| Formula | System | Functional | Remark | Result |
|---|---|---|---|---|
| non-crystalline InGaZnO4 carrying 6.9 OH per nm² of surface | Zn atom (in HOZn; bonded to O, and to 3 O of the surface) of the adsorbed product of the step O-ZnEt* + H2O → O-Zn(OH)* + C2H6 (earlier: ZnEt2 binds at O-H and loses Et as C2H6), adsorption density 0.86 nm⁻² | HSE06 ΔSCF on r2SCAN+rVV10 geometries | not checked against measurements; one small patch, and a learned potential made the glass; the surface is metastable, as it has a lower form; the product may have lower forms | core-level Zn 2p3/2 binding-energy shift (relative to Zn bonded to 2 C in gaseous ZnEt2) -1.43 eV |
| Mo(110), with half a layer of O in threefold hollows (2×1) | Zn atom (bonded to 2 C, and to 3 Mo of the surface) of intact adsorbed ZnEt2, coverage 0.89 per nm² | r2SCAN ΔSCF on r2SCAN+rVV10 geometries | not checked against measurements; at best metastable, as a reacted form is lower | core-level Zn 2p3/2 binding-energy shift (relative to Zn bonded to 2 C in gaseous ZnEt2, after adding the adsorbate-free surface's work function) -2.10 eV; initial-state part of the Zn 2p3/2 shift (relative to Zn bonded to 2 C in gaseous ZnEt2, after adding the adsorbate-free surface's work function) 1.17 eV; final-state (screening) part of the Zn 2p3/2 shift (relative to Zn bonded to 2 C in gaseous ZnEt2, after adding the adsorbate-free surface's work function) -3.27 eV |